Compound  Case  Theory  Remark  ΔE$_{B}$(Zn 1s, initial state) with respect to the pristine-film Zn average [eV]  Initial-state Zn 1s core-level binding energy shift relative to the same atom in the defect-free structure [eV]
amorphous InGaZnO$_{4}$ quenched at 3 K/ps  Zn atom (bonded to 4 O; 2.81 Å from the defect) at interstitial H (charge -1; as a hydroxyl; nearest metals Ga at 2.4 Å, Zn at 2.5 Å, Ga at 2.5 Å, Zn at 2.7 Å and Zn at 2.8 Å)  r²SCAN  not checked against measurements; a learned potential made the glass; it may ionize in a larger cell; metals trap two of the electrons, and in HSE06 such forms are almost never as stable as charge +1; includes a lasting rearrangement of the glass; without the cell's charged background, about 0.2 eV higher per unit of positive charge; with the core hole its sign may differ  0.10  0.02